First-principles data

bare GaN(10-10), surface Ga atom (bonded to 3 N, and to Co of the adsorbate; 0.1 Å above the adsorbate-free surface's top heavy atom) beside intact adsorbed CoCp(CO)2, coverage 1.01 per nm² by r2SCAN ΔSCF on r2SCAN+rVV10 geometries (remark: its lab check passed, but had no case like this; its calibration, in a metal, may not carry over) -> Ga 2p3/2 BE (vs. E_vac of the adsorbate-free surface, one-point calibration to experiment) 1122.02 eV
fluorinated β-Ga2O3(010), 2.9/nm² terminal F and 8.7/nm² bridging F, surface Ga atom (bonded to 2 O and 2 F, and to 2 Cl of the adsorbate; 0.9 Å below the adsorbate-free surface's top heavy atom) beside reacted HfCl4 (split into Cl3Hf (on F and Ga) and Cl (on Ga)), coverage 0.73 per nm² by r2SCAN ΔSCF on r2SCAN+rVV10 geometries (remark: its lab check passed, but had no case like this; the surface is metastable, as it has a lower form; its calibration, in a metal, may not carry over; other products may be lower) -> Ga 2p3/2 BE (vs. E_vac of the adsorbate-free surface, one-point calibration to experiment) 1125.38 eV